Simulation summary

crystal  system  theory  remark  modification-induced vacuum level shift, measured against the potential deep inside the slab [eV]
GaN(10-10) whose top Ga and N atoms bear one F and one H respectively, with 3 F substituted for each of 1.0 N per nm²  simulation cell with a 0.99 nm² cross-section parallel to the surface  rev-vdW-DF2//r2SCAN+rVV10  a rebuilt layer, which a real surface needn't reach  0.33
(2×1)-reconstructed Ge(100) carrying one H on every dimer atom and 1.6 adsorbed HCl/nm²  simulation cell with a 1.28 nm² cross-section parallel to the surface  rev-vdW-DF2//r2SCAN+rVV10  a rebuilt layer, which a real surface needn't reach; r2SCAN+rVV10 missed its lab check on level shifts  0.54
a rearranged form of bare β-Si3N4(0001), after adsorbing 12.0 Cl per nm²  1.50 nm² cell  HSE06//r2SCAN+rVV10  a rebuilt layer, which a real surface needn't reach  0.56
initially bare tetragonal SrTiO3(001), SrO-ended, after replacing 9.9 O per nm² by S  1.21 nm² cell  RPBE//r2SCAN+rVV10  the slab may be too thin; this coverage is unstable against its neighbours, or a lower structure was missed  3.16
3.7 S/nm² adsorbed on the initially bare 4H-SiC (11-20) surface  simulation cell with a 1.07 nm² cross-section parallel to the surface  RPBE//r2SCAN+rVV10  r2SCAN+rVV10 missed its lab check on level shifts  -0.02
initially bare monoclinic WO3(001), after adsorbing 2.8 HBr per nm²  1.08 nm² cell  rev-vdW-DF2//r2SCAN+rVV10  -  -0.01
Si(111)-(2×2) with adatoms and rest atoms, originally bare, with an adsorbed HBr density of 5.9 nm⁻²  simulation cell with a 1.53 nm² cross-section parallel to the surface  r2SCAN+rVV10  a rebuilt layer, which a real surface needn't reach; this method missed its lab check on level shifts  0.43